Calculations on interstitial Co in amorphous Hf₂Si₂O₅N₂ (q = +2, cell-to-cell mean) with DFT (r2SCAN) (remark: not checked against measurements; a learned potential made the glass) yield a migration barrier over 10 Å from the lowest-energy site of 2.32 eV.